| compound | symmetry | case | method | remark | ionization potential [eV] |
|---|---|---|---|---|---|
| AuSrP | - | (100) surface slab, ~8 Å thick, indexed on the ordered crystal's axes, outermost Au replaced by Ag | HSE12+SOC | - | 3.2 |
| copper germanium sulphide(010) | Fdd2, #43 | film thickness 16.7 Å | PBEsol | - | 5.1 |
| SnCsFBr2(010) | P21/m, #11 | film thickness 13.1 Å | optB88-vdW | doubtful: the cells may differ in a second way, such as a distortion that only some of them made, so their differences needn't come from the stated change | 5.3 |
| NbS3-I | P-1 | sheet, 2 layers | rev-vdW-DF2 | - | 5.0 |
| aluminium oxide(010) | P21/c, #14 | film thickness 6.0 Å | mBEEF | - | 8.0 |
| PbMg2S3(11-20) | P-3m1, #164 | film thickness 9.5 Å | HLE17 | - | 5.7 |
| Ba2CaTeO6 | Fm-3m | (110) surface, 11.8 Å film | MS0 | - | 5.4 |
| Al3PAs2(100) | I-4m2, #119 | film thickness 7.9 Å | r2SCAN | - | 5.7 |
| BeCs4P2(10-10) | R-3m, #166 | film thickness 8.6 Å | PBEsol | - | 1.6 |
| NiBa2N2(001) | I4/mmm, #139 | film thickness 18.9 Å | r2SCAN+rVV10 | - | 1.6 |
| SnPb2SeTe2(11-20) | P3m1, #156 | film thickness 6.7 Å | MS0 | - | 4.7 |
| IrLa2MgO6 | - | (010) surface slab, ~8 Å thick | r2SCAN | - | 4.7 |
| cesium tetrahydroborate(001) | F-43m, #216 | film thickness 14.4 Å | r2SCAN+rVV10 | - | 6.7 |
| LaCoC | P21/c | (001) surface, 11.1 Å film | HSE12s+SOC | - | 2.5 |
| zircon-type lutetium vanadate(100) | I41/amd, #141 | film thickness 3.5 Å | PBEsol | - | 7.1 |
| InCsBr2(001) | C2/c, #15 | film thickness 10.0 Å | PBEsol | - | 4.4 |